(⅓ ML Cl + ⅓ ML F + ⅓ ML N)/Ge(111) at strain ε = −2% / DFT-PBEsol (remark: counted from the hydrogen-terminated face) / surface stress change: 4.15 N/m
Si(111) with mixed Br/Cl/NC termination (1/3 ML each) under +1% strain / DFT-PBEsol (remark: counted from the hydrogen-terminated face) / surface stress change: -0.213 N/m
Si(111) with coverages θ_H = 2/3 and θ_I = 1/3 at strain ε = +0.8% / LDA (remark: counted from the hydrogen-terminated face) / surface stress change: 0.147 N/m
⅔ H + ⅓ SH on Si(111) at −1.5% strain / DFT-PBEsol (remark: counted from the hydrogen-terminated face) / surface stress change: 0.0980 N/m
germanium (111) functionalized with a 2:1 mixed monolayer of phosphorus and CN / DFT-PBEsol (remark: counted from the hydrogen-terminated face) / surface stress change: 3.00 N/m
⅔ CN + ⅓ P on the C face of 3C-SiC(111) at −2.3% strain / DFT-PBEsol (remark: counted from the hydrogen-terminated face) / surface stress change: -4.98 N/m